DFT results

r²SCAN predicts that a (100)-oriented Ge4Sc2Zr3 surface in #62 (remark: perhaps lowered by a distortion) has a surface energy γ of 1.54 J/m^2.

r²SCAN predicts that the (111) surface of La5Te3 in Pnma has a surface energy γ of 0.62 J/m^2.

r²SCAN predicts that the (100) surface of CuCdGaS3 in Cm (remark: may be polar) has a surface energy γ of 0.59 J/m^2.

r²SCAN+rVV10 predicts that a (110)-oriented Ga7InSb8 surface in #216 has a surface energy γ of 0.66 J/m^2.

r²SCAN gives a (001)-oriented surface of HfSiSe (hafnium silicon selenide) in #129 a surface energy γ of 0.08 J/m^2.

r²SCAN predicts that a (100)-oriented As2SSr4 surface in #122 (remark: may be polar) has a surface energy γ of 0.86 J/m^2.

r²SCAN predicts that a (10-12)-oriented Ge2Te3 surface in #162 has a surface energy γ of 0.13 J/m^2.

r²SCAN predicts that a (101)-oriented N3SrZr2 surface in #62 has a surface energy γ of 0.70 J/m^2.

r²SCAN gives the (311) surface of ScO in Fm-3m a surface energy γ of 1.19 J/m^2.

r²SCAN gives the (112) surface of Os3PtAl4 in Pmmm a surface energy γ of 2.39 J/m^2.

r²SCAN predicts that a (111)-oriented AsIrSe surface in #198 (remark: may be polar) has a surface energy γ of 1.69 J/m^2.

r²SCAN predicts that the (010) surface of La3Ni2Si3 in Cmcm (no spin) has a surface energy γ of 0.91 J/m^2.

r²SCAN gives the (001) surface of LaSb3O9 in Cmcm a surface energy γ of 1.30 J/m^2.

r²SCAN predicts that a (10-1)-oriented B3Li3Nd2O9 surface in #14 has a surface energy γ of 1.03 J/m^2.

r²SCAN predicts that a (110)-oriented AlGeTa surface in #43 has a surface energy γ of 1.92 J/m^2.

r²SCAN+rVV10 predicts that the (010) surface of Cu16Hg8AuSi7Te24S8 in P1 has a surface energy γ of 0.45 J/m^2.

r²SCAN predicts that the (301) surface of BaAu4Sn12 in Im-3 has a surface energy γ of 0.71 J/m^2.

r²SCAN gives the (130) surface of Ti4BeN2 in Cmcm a surface energy γ of 2.09 J/m^2.

r²SCAN predicts that a (101)-oriented CuGaSTe surface in #24 has a surface energy γ of 0.34 J/m^2.

r²SCAN predicts that a (11-3)-oriented surface of Li2PbO3 (lithium metaplumbate) in #15 has a surface energy γ of 0.85 J/m^2.

r²SCAN predicts that a (33-1)-oriented Al2InSb3 surface in #9 has a surface energy γ of 0.58 J/m^2.

r²SCAN gives a (10-11)-oriented N2ScTa surface in #194 a surface energy γ of 2.56 J/m^2.

r²SCAN predicts that the (11-26) surface of Fe2SiO4 in R3m (remark: may be polar) has a surface energy γ of 1.41 J/m^2.

r²SCAN predicts that a (10-1)-oriented NiO4Te surface in #14 has a surface energy γ of 1.13 J/m^2.